Calculated properties

monoclinic Fe5Ni2 (C2/m), -2.4% isotropic strain within the (001) plane
functional: PBE
a-axis lattice constant: 16.38 Å
cell parameter along the b axis: 3.841 Å
cell length c: 2.490 Å
density: 8.441 g/cm3
mean nearest-neighbour (NN) spacing: 2.392 Å
shortest center-to-vertex distance in the Fe coordination polyhedron: 2.380 Å

tetragonal KLaTi2O6 (I-42m), +0.8% isotropic strain within the (001) plane
functional: PBE
a-axis lattice constant: 5.576 Å
cell length c: 7.890 Å
density: 5.005 g/cm3
mean nearest-neighbour (NN) spacing: 2.107 Å
shortest center-to-vertex distance in the O coordination polyhedron: 1.972 Å
maximum first-shell bond length around oxygen: 1.993 Å

rhombohedral Zn2SSe (R3m)
functional: PBEsol
a-axis lattice constant: 3.887 Å
cell length c: 19.07 Å
density: 4.828 g/cm3
mean nearest-neighbour (NN) spacing: 2.350 Å
shortest center-to-vertex distance in the S coordination polyhedron: 2.317 Å
maximum first-shell bond length around sulfur: 2.355 Å

hexagonal ZrCuPb (P63/mmc), -1.2% isotropic strain within the (0001) plane
functional: PBE
a-axis lattice constant: 4.535 Å
cell length c: 6.580 Å
density: 10.26 g/cm3
mean nearest-neighbour (NN) spacing: 2.776 Å
shortest center-to-vertex distance in the Cu coordination polyhedron: 2.618 Å
maximum first-shell bond length around copper: 2.618 Å

Ta5NbC6 (P-6), at 3 GPa
functional: PBE
a-axis lattice constant: 5.280 Å
cell length c: 6.021 Å
density: 12.22 g/cm3
mean nearest-neighbour (NN) spacing: 2.164 Å
shortest center-to-vertex distance in the Nb coordination polyhedron: 2.210 Å
maximum first-shell bond length around niobium: 2.210 Å

monoclinic ZrTi2PdSi4 (Pm)
functional: PBEsol
a-axis lattice constant: 5.061 Å
cell parameter along the b axis: 3.712 Å
cell length c: 6.492 Å
density: 5.528 g/cm3
mean nearest-neighbour (NN) spacing: 2.493 Å
cell angle beta (conventional cell): 92.29 °

WMo (Amm2), +1.5% uniaxial strain along [010]
functional: PBEsol
a-axis lattice constant: 4.427 Å
cell parameter along the b axis: 3.189 Å
cell length c: 13.28 Å
density: 14.87 g/cm3
mean nearest-neighbour (NN) spacing: 2.724 Å
shortest center-to-vertex distance in the W coordination polyhedron: 2.722 Å

orthorhombic Cd3PSb (Pmm2)
functional: PBEsol
a-axis lattice constant: 4.293 Å
cell parameter along the b axis: 4.547 Å
cell length c: 6.711 Å
density: 6.211 g/cm3
mean nearest-neighbour (NN) spacing: 2.709 Å
shortest center-to-vertex distance in the Cd coordination polyhedron: 2.644 Å

monoclinic CoNi3Si8 (C2/m), uniaxial strain ∥ [010]: +2%
functional: LDA
a-axis lattice constant: 12.47 Å
cell parameter along the b axis: 3.848 Å
cell length c: 6.468 Å
density: 5.010 g/cm3
mean nearest-neighbour (NN) spacing: 2.291 Å
shortest center-to-vertex distance in the Si coordination polyhedron: 2.276 Å

Pb2BiNbO6 (Pmm2), at 2 GPa
functional: r2SCAN+rVV10
a-axis lattice constant: 3.926 Å
cell parameter along the b axis: 7.888 Å
cell length c: 5.181 Å
density: 8.407 g/cm3
mean nearest-neighbour (NN) spacing: 2.075 Å
shortest center-to-vertex distance in the Pb coordination polyhedron: 2.315 Å

trigonal MgZn3O4 (P3m1), uniaxial strain ∥ [0001]: +1%
functional: PBEsol
a-axis lattice constant: 3.241 Å
cell length c: 10.47 Å
density: 4.960 g/cm3
mean nearest-neighbour (NN) spacing: 1.975 Å
shortest center-to-vertex distance in the O coordination polyhedron: 1.963 Å
maximum first-shell bond length around oxygen: 1.988 Å

orthorhombic GaBNSb (Pmm2)
functional: rev-vdW-DF2
a-axis lattice constant: 2.685 Å
cell parameter along the b axis: 3.199 Å
cell length c: 7.939 Å
density: 5.267 g/cm3
mean nearest-neighbour (NN) spacing: 1.922 Å
shortest center-to-vertex distance in the Sb coordination polyhedron: 2.532 Å